Simulation summary

Compound, Case, Functional, Remark, Result
gas-phase dissociation PH(NHMe)2 → P(NHMe)2 + H, -, ωB97M-V//ωB97X-D3(BJ), not checked against measurements, bond dissociation energy (BDE) at 0 K 3.30 eV
splitting of a free MgFCl molecule into neutral MgF and Cl fragments, -, ωB97M-V//ωB97X-D3(BJ), not checked against measurements, bond dissociation energy (BDE) at 0 K 4.80 eV
amorphous SiO2 with a surface OH concentration of 4.1 per nm², "reaction O-H* + O-Sn(NMe2)3* → (O)2Sn(NMe2)2* + HNMe2 (later ligand exchange; following O-H* + Sn(NMe2)4 → O-Sn(NMe2)3* + HNMe2; the grafted Sn is bonded to one O of the surface), in-plane supercell area 1.45 nm²", RPBE//r²SCAN+rVV10, r2SCAN+rVV10 missed its lab check on barriers; one patch of a glass that a learned potential made, "activation barrier 0.28 eV; activation energy of the reverse reaction starting from the adsorbed products 0.55 eV; overall reaction barrier, maximum energy rise from any state to a subsequent state, including product desorption 0.28 eV"
AlN, "vacancy-mediated As diffusion on the N sublattice, path: the lowest for long-range travel within one plane, charge +1", r2SCAN, a rival form or path lies close; not checked against measurements, "migration volume (positive if pressure raises the barrier) 4.9 Å³; slope of migration energy vs. tensile biaxial strain in the (001) plane -17 meV/%; smallest signed change in migration barrier per unit tensile strain over all orientations, uniaxial stress along [100] -48 meV/%; highest change in migration barrier per unit tensile strain over all orientations, uniaxial stress along [100] 59 meV/%"
OH-terminated amorphous Al2O3 (7.2 OH nm⁻²), "reaction [C6H4N3]* + Mo(CO)6 → [C6H4N3]Mo(CO)5* + CO at a full inhibitor layer of benzotriazole (bound by benzotriazole + OH* → C6H4N3* + H2O; 3.6 per nm²), 1.11 nm² supercell, gas pressure 10 Pa", transition-state theory on r²SCAN+rVV10, not checked against measurements; one patch of a glass that a learned potential made; the slab has a lower form; with estimated vibrations, "Arrhenius parameter Ea for the rate constant from the adsorbed state at 250 °C 1.78 eV; log10 of the forward prefactor in s⁻¹ at 250 °C, with the adsorbed state as the initial state 12.3; log10 of the rate constant from the adsorbed state in s⁻¹ at 250 °C -4.9; log10 of the reverse rate constant in s⁻¹ at 250 °C 4.1; log10 of the fraction of impinging molecules that react at 250 °C -16.6"
InGaZnO4 in the amorphous phase, "O atom (bonded to 2 In and 1 Ga; 3.25 Å from the defect) at an O vacancy holding two H (charge +2; as one H on metal and a hydroxyl; the missing O was bonded to 2 In and 1 Zn; nearest metals In at 2.0 Å, In at 2.3 Å, Zn at 2.7 Å, Ga at 3.4 Å and Ga at 3.6 Å)", r2SCAN, "not checked against measurements; a learned potential made the glass; the structure isn't a minimum in HSE06; without the cell's charged background, about 0.2 eV higher per unit of positive charge; with the core hole its sign may differ", O 1s XPS binding energy shift (initial-state approximation) referenced to the mean of all O sites in the defect-free film 0.00 eV; initial-state oxygen 1s core-electron binding energy minus that of the same atom without the defect -0.07 eV
gas-phase reaction AlMeCl2(CO) → AlMeCl2 + CO, -, r²SCAN-D4//PBE0-D3(BJ), this method missed its lab check, DH_298 (bond dissociation enthalpy) 45.6 kJ/mol
the reaction Si3H8* → SiH3SiHSiH3* + H* on Si-terminated C54-TiSi2(111), -, r²SCAN+rVV10//rev-vdW-DF2, the same calculation in rev-vdW-DF2 missed its lab check; it probably has a faster way to split, transition-state energy relative to the adsorbed reactant 0.06 eV; ETS relative to the gas-phase reactant -0.76 eV
amorphous In-Ga-Zn oxide (In:Ga:Zn = 10:1:1), "6 Zn atoms, defect-free, quenched sample 2", r2SCAN, such values missed their lab check; a learned potential made the glass, overall mean magnitude of the ⁶⁷Zn NMR quadrupolar coupling C_Q 23.4 MHz; ⁶⁷Zn QCC C_Q (mean magnitude over the 4 atoms with oxygen coordination number 4) 23.6 MHz
ψ-Au3In2, r²SCAN geometry, r²SCAN + spin-orbit coupling, the lattice has imaginary phonons at 295 K in one or more functionals, "ρ₀λ product along a (constant mean free path approximation) 12.2 ×10⁻¹⁶ Ω m²; ρ₀λ product along c (constant mean free path approximation) 16.5 ×10⁻¹⁶ Ω m²; resistivity × mean free path (constant MFP, based on direction-averaged conductivity) 13.3 ×10⁻¹⁶ Ω m²"
CuAu-I ordered In0.5Ga0.5As, "Ti interstitial defect, ordered alloy, at the energy minimum of the migration path", r2SCAN, a rival form or path lies close; not checked against measurements, "lowest diagonal component of the elastic dipole tensor in its principal axes, for charge state +2 and a Fermi level at the valence band edge (positive if it swells the crystal) 2.6 eV; elastic dipole tensor, middle principal component, q = +2, EF at VBM, positive if the defect expands the lattice 7.2 eV; highest principal component of the elastic dipole tensor, P_max (charge state +2, Fermi level at the valence band maximum, positive for expansion of the host) 9.0 eV"
"SiF3-CH3 + H2SO5 reaction in water (Si–C bond oxidation, low-k OSG cluster model)", "3 more explicit waters, c(etchant) = 1 mol/L, etchant preassembled, oxidation in multiple steps", PBE0-D3(BJ)/SMD//B3LYP-D4, "this method missed its lab check; B3LYP-D4 and ωB97M-V disagree, so the saddle may be misplaced", "activation free energy at 25 °C (largest rise from the reactants or any earlier minimum) 135.2 kJ/mol; log10 k (Eyring, per bond, k in s⁻¹, 25 °C, 1 M preassociated etchant) -10.9"
V_Ga point defect in a suspended GaSe monolayer, -, rev-vdW-DF2, its spin or shape changed in this method; such values missed their lab check, ε(−/2−) − Ev 2.58 eV; Ec − ε(−/2−) -0.72 eV; ε(-1/-2) vs. vacuum -3.44 eV
the aqueous cleavage of the Si-H bond of Si-H on the dimer of a nine-atom cage cut from Si(100) and capped with H (a cluster model of silicon) by OH⁻, "3 further explicit waters, etchant at 1 mol/L, associative path", r²SCAN-D4/SMD//B3LYP-D4, this method missed its lab check, "complexation free energy at 25 °C (reactant complex minus separated reactants) 28.8 kJ/mol; Gibbs free energy of the first transition state (Si-O bond formation) relative to the separated reactants at 25 °C 50.5 kJ/mol; relative Gibbs energy of intermediate 1 (adduct, 25 °C, separated reactants = 0) 30.8 kJ/mol; Gibbs energy of the Si–H cleavage transition state (TS2) at 25 °C measured from the reactants at infinite separation 66.1 kJ/mol; relative free energy of the bond-cleaved second intermediate bearing a new group on its center (25 °C, sum of isolated reactants set to zero) 47.7 kJ/mol; ΔGPC relative to isolated reactants (T = 25 °C) -64.4 kJ/mol"
organosilica glass (SiCOH) with equimolar CH3 and Si (model composition Si22C22O33H66), "reaction Si-O + NH3 → Si-NH2 + H-O of one molecule with one Si-O bond, attack at the Si of one SiO3C1 unit, 1.63 Å bond picked for low saddle-point energy, leaving O shared by 2 Si with a bridging angle of 140°", PBE0-D3(BJ) on r²SCAN+rVV10 geometries, "barely checked against measurements; the glass is a bond-switching model; other bonds change too; probably about 0.2 eV too low, to judge by coupled cluster on molecules", activation energy Ea from the lowest-energy pre-reaction state at the bond 0.92 eV
gaseous SnCl2(NEtMe), name: dichloro(ethylmethylamido)tin, ωB97M-V//ωB97X-D3(BJ), not checked against measurements; the ion is at best metastable, adiabatic ionization potential 7.91 eV